Calculated properties

4H-SiC, B<sub>C</sub>–V<sub>C</sub> center, on the quasi-cubic site of C and the quasi-cubic site of C, net spin 0 μB at charge +1 and 1 μB at charge 0 | r²SCAN (remark: such barriers missed their lab check, and real ones can be far lower) | Marcus barrier for electron capture in charge state +1: 0.13 eV | classical activation energy for hole capture at charge 0, from the CC diagram: 0.51 eV | Marcus hole-capture barrier, q = 0: 0.40 eV
alpha-Al<sub>2</sub>O<sub>3</sub>, Mg<sub>Al</sub>–H<sub>i</sub> center, net spin 1 μB at charge +1 and 0 μB at charge 0, in a metastable form at charge +1 | HISS (remark: one charge is never the lowest (negative U); from an extrapolated curve; such barriers missed their lab check, and real ones can be far lower) | Marcus hole-capture barrier, q = 0: 0.13 eV
monoclinic HfO<sub>2</sub>, Lu<sub>Hf</sub>–V<sub>O</sub> center, on the O site with 3 Hf neighbours at a mean 2.08 Å, net spin 0 μB at charge +1 and 1 μB at charge 0, in a metastable form at charge 0 | DD-r2SCAN (remark: such barriers missed their lab check, and real ones can be far lower) | Marcus barrier for electron capture in charge state +1: 0.13 eV